DFT results

single Mn dopant replacing a host atom 4.7 Å under the Al(111) surface by BEEF-vdW on rescaled rev-vdW-DF2 geometries (remark: the same calculation in rev-vdW-DF2 missed its lab check on pure metals) -> E_sub (vs. free Mn atom and solid Al) -3.84 eV
substitutional N at the Co site 4.3 Å below the Co/Si-terminated CoSi(100) surface, optimized geometry has N off its nominal site by rev-vdW-DF2 (remark: this method missed its lab check on pure metals; the clean slab may be magnetic) -> substitution energy of N for Co (N referenced to gas-phase NH3 minus 3/2 H2, Co to ferromagnetic bulk Co) 3.86 eV
single Ag-for-Rh substitution in the uppermost atomic plane of Rh(110) by BEEF-vdW on rescaled rev-vdW-DF2 geometries (remark: the same calculation in rev-vdW-DF2 missed its lab check on pure metals) -> E_f(Ag_Rh) with respect to solid Ag and Rh -0.29 eV, segregation energy relative to the equivalent site 5.2 Å below the surface (negative if this site is favored) -1.37 eV
single N dopant replacing a host atom 1.8 Å under the Cu(100) surface, optimized geometry has N off its nominal site by RPBE on rescaled rev-vdW-DF2 geometries (remark: the same calculation in rev-vdW-DF2 missed its lab check on pure metals) -> E_form(N_Cu) with respect to NH3(g) − 3/2 H2(g) and solid Cu 2.41 eV, segregation energy relative to the equivalent site 5.4 Å below the surface (negative if this site is favored) -1.35 eV
I in place of one Si atom 0.4 Å below the Si-terminated TaSi2(10-12) surface, I relaxes off the site by rev-vdW-DF2 (remark: this method missed its lab check on pure metals) -> formation energy of substitutional I on the Si site relative to HI(g) − 1/2 H2(g) and Si(s) -1.33 eV, segregation energy relative to the equivalent site 4.2 Å below the surface (negative if this site is favored) -4.86 eV
substitutional Mo at the Al site 5.5 Å below the Al-terminated γ-TiAl(110) surface, indexed on the four-atom unit cell by BEEF-vdW on rescaled rev-vdW-DF2 geometries (remark: the same calculation in rev-vdW-DF2 missed its lab check on pure metals) -> E_f(Mo_Al) with respect to solid Mo and Al 0.71 eV
single S-for-Ni substitution in the outermost atomic layer of the Ni-terminated (100) facet of δ-Ni2Si, unit cell with b < a < c, S leaves the site during geometry optimization by rev-vdW-DF2 (remark: this method missed its lab check on pure metals; the clean slab may be magnetic; run without spin, though it may be magnetic; metastable, as the impurity lies lower away from the site) -> E_f(S_Ni) referenced to H2S(g) − H2(g) and to FM bulk Ni -0.87 eV
Ga in place of one Co atom in the top plane of the ferromagnetic Co(0001) surface by RPBE on rescaled rev-vdW-DF2 geometries (remark: the same calculation in rev-vdW-DF2 missed its lab check on pure metals) -> substitution energy of Ga for Co (Ga referenced to gas-phase GaH3 minus 3/2 H2, Co to ferromagnetic bulk Co) -2.23 eV, segregation energy relative to the equivalent site 4.0 Å below the surface (negative if this site is favored) -0.81 eV